Q: What does optB86b-vdW give for Sr2Au3Ga [Pmm2]?
A: The calculated bandgap energy is 0.00 eV.

Task: estimate the DD-RSH-CAM result for Ba2SeS2 [C2/m].
Answer: calculated bandgap energy 2.84 eV